{"compound": "Nb₂WCN₂", "space_group": "P3m1", "system": "under uniaxial strain of -0.8% in the [0001] direction", "method": "revTPSS", "density of states within about 0.2 eV of the Fermi energy [states/eV per atom]": 0.190}
{"compound": "PtAgCu₂", "space_group": "R3m", "method": "LDA", "density of states within about 0.2 eV of the Fermi energy [states/eV per atom]": 0.342, "mean magnitude of the group velocity on the Fermi surface [10⁵ m/s]": 8.766}
{"compound": "CdCu₂", "space_group": "I4/mmm", "method": "PBEsol", "density of states within about 0.2 eV of the Fermi energy [states/eV per atom]": 0.304, "mean magnitude of the group velocity on the Fermi surface [10⁵ m/s]": 10.98}
{"compound": "SiC", "space_group": "P-6m2", "method": "GFN1-xTB (tight binding)", "density of states within about 0.2 eV of the Fermi energy [states/eV per atom]": 0.405, "mean magnitude of the group velocity on the Fermi surface [10⁵ m/s]": 5.684, "relative energy vs. the P3m1 polymorph [meV per atom]": 861.5}
{"compound": "DyZnPO", "space_group": "R-3m", "method": "r2SCAN", "density of states within about 0.2 eV of the Fermi energy [states/eV per atom]": 1.265, "spin polarisation near the Fermi level [%]": -95.61, "maximum local spin moment [μ_B]": 4.738}
{"compound": "TaTi₃Si₃Ge", "space_group": "Pm", "method": "PW91", "density of states within about 0.2 eV of the Fermi energy [states/eV per atom]": 0.481}
{"compound": "ZrTi3Si4", "space_group": "Pm", "system": "+2.25% shear strain between [001] and [010]", "method": "PBE", "density of states within about 0.2 eV of the Fermi energy [states/eV per atom]": 0.315, "E_strain [meV per atom]": 3.500, "shear stress [GPa]": 3.219}
{"compound": "ZrNb₃Al₂C₂", "space_group": "P3m1", "method": "PBEsol", "density of states within about 0.2 eV of the Fermi energy [states/eV per atom]": 0.390}
{"compound": "L12 PdPt₃", "method": "PBE", "density of states within about 0.2 eV of the Fermi energy [states/eV per atom]": 1.879}
{"compound": "TaWCo₄", "space_group": "F-43m", "system": "NM calculation", "method": "r2SCAN+rVV10", "density of states within about 0.2 eV of the Fermi energy [states/eV per atom]": 1.606}
{"compound": "TiMoS2Se2", "space_group": "Pm", "method": "r2SCAN", "density of states within about 0.2 eV of the Fermi energy [states/eV per atom]": 0.536}
{"compound": "B2 LiAu", "system": "(111) in-plane biaxial strain of +3%, no out-of-plane cell relaxation", "method": "AM05", "density of states within about 0.2 eV of the Fermi energy [states/eV per atom]": 0.234, "mean magnitude of the group velocity on the Fermi surface [10⁵ m/s]": 11.28, "E_strain [meV per atom]": 13.94, "average in-plane stress (σxx + σyy)/2 (tensile > 0) [GPa]": 4.634}
{"compound": "PdFe", "space_group": "C2/m", "expt.": "PdFe (P4/mmm): ordered moment = 2.9 μB (for Fe, neutron diffraction)", "method": "PBE", "density of states within about 0.2 eV of the Fermi energy [states/eV per atom]": 0.657, "mean magnitude of the group velocity on the Fermi surface [10⁵ m/s]": 3.828, "spin polarisation near the Fermi level [%]": -59.70, "maximum local spin moment [μ_B]": 2.898}
{"compound": "PtCoOSe", "space_group": "R3m", "system": "+2.25% uniaxial strain along [1-100], other dimensions held", "method": "optB88-vdW", "remark": "doubtful", "density of states within about 0.2 eV of the Fermi energy [states/eV per atom]": 0.444}
{"compound": "Ni₃Ag₂CuSn₂", "space_group": "Pmm2", "system": "+1% equibiaxial strain in (001)", "method": "LAK", "density of states within about 0.2 eV of the Fermi energy [states/eV per atom]": 0.485}
{"compound": "InLiO", "space_group": "P4/mmm", "system": "5 GPa", "method": "PBEsol", "density of states within about 0.2 eV of the Fermi energy [states/eV per atom]": 0.139}
{"compound": "Ge₅C₃", "space_group": "P-43m", "system": "lattice parameters set to Si₅C₃ values", "method": "LDA", "density of states within about 0.2 eV of the Fermi energy [states/eV per atom]": 0.041, "VRH shear modulus G [GPa]": 125.0, "polycrystalline Young's modulus (Hill) [GPa]": 318.6, "stiffness matrix element C11 [GPa]": 354.3, "stiffness matrix element C12 [GPa]": 175.8, "stiffness matrix element C44 [GPa]": 156.6}
{"compound": "GeC", "space_group": "P-6m2", "method": "r2SCAN", "density of states within about 0.2 eV of the Fermi energy [states/eV per atom]": 0.356, "mean magnitude of the group velocity on the Fermi surface [10⁵ m/s]": 10.48, "relative energy vs. the Pm polymorph [meV per atom]": 877.7}
{"compound": "BaCuSnO₄", "space_group": "I4mm", "method": "revPBE", "remark": "doubtful", "density of states within about 0.2 eV of the Fermi energy [states/eV per atom]": 0.200}
{"compound": "MoCr₃", "space_group": "Cmmm", "system": "under uniaxial strain of +3% in the [010] direction", "method": "r2SCAN", "density of states within about 0.2 eV of the Fermi energy [states/eV per atom]": 0.665, "mean magnitude of the group velocity on the Fermi surface [10⁵ m/s]": 5.066}
{"compound": "CuZr", "space_group": "Pm-3m", "system": "+0.5% uniaxial strain along [110]", "method": "r2SCAN", "density of states within about 0.2 eV of the Fermi energy [states/eV per atom]": 1.387, "mean magnitude of the group velocity on the Fermi surface [10⁵ m/s]": 2.912, "E_strain [meV per atom]": 0.159, "σ_uniaxial (tensile > 0) [GPa]": 0.291}
{"compound": "Ag3Cu2NiPb2", "space_group": "Amm2", "method": "LDA", "density of states within about 0.2 eV of the Fermi energy [states/eV per atom]": 0.384}
{"compound": "Cd₂CrO₄", "space_group": "I4/mmm", "method": "PBE", "density of states within about 0.2 eV of the Fermi energy [states/eV per atom]": 0.326, "spin polarisation near the Fermi level [%]": 88.72, "maximum local spin moment [μ_B]": 1.512}
{"compound": "W3Zr2Si4", "space_group": "C2/m", "method": "PBEsol", "density of states within about 0.2 eV of the Fermi energy [states/eV per atom]": 0.562}